{"compound": "cubic PdAgTl2Cl6", "space_group": "No. 225", "system": "neutral silver vacancy, 40 atoms per supercell, pure elements as reference", "method": "DFT-LDA", "remark": "doubtful: it includes the strain energy of another functional's geometry", "ΔE_f [eV]": 0.40}
{"compound": "monoclinic NbW2MoSe8", "space_group": "No. 8", "system": "neutral niobium antisite on the tungsten site (site 2 of 2), 24 atoms per supercell, pure elements as reference", "method": "mBEEF", "remark": "doubtful: it includes the strain energy of another functional's geometry", "ΔE_f [eV]": -1.00}